layered α-lithium aluminate, (11-20) facet, d_slab = 9.8 Å | PBE0@PBE | conduction band minimum below the vacuum level: 1.58 eV
VGeO4 [Cmmm], (010) facet, d_slab = 9.7 Å | DFT (PBE) | magnetic moment per atom: 0.16 μB/atom
MnRhP4 [P2/m], (110) facet, d_slab = 9.7 Å | DFT (LDA) | electronic density of states near the Fermi level (within about 0.2 eV): 0.528 states/eV per atom | spin polarization P close to the Fermi level: -12.22 % | largest atomic spin magnetic moment: 0.397 Bohr magnetons
3R-WS2 [R3m], sheet, 2 layers | rev-vdW-DF2 | cleavage energy: 0.42 J/m2
SbRhS4, Bi substituting for S (next to 3 Rh) in a sheet, 12.5% Bi | r²SCAN+D3(BJ)-ATM (remark: doubtful) | work function: 5.46 eV
TlGaS2 [P3m1], sheet, 1 layer | PBE+D3(BJ) (remark: doubtful) | conduction band minimum below the vacuum level: 5.41 eV
Sn2SiGeO8 [Pm] | PBEsol+D3 | effective mass of electrons: 0.20 m_e
Nb3B2 [P4/mbm], W_Nb center (6-fold site), 1 in every 18 substituted | DFT (r2SCAN) | substitution energy E_sub: 0.55 eV